Mg4Zn3CdS8 (C2); r²SCAN; cell volume per atom: 22 Å³ per atom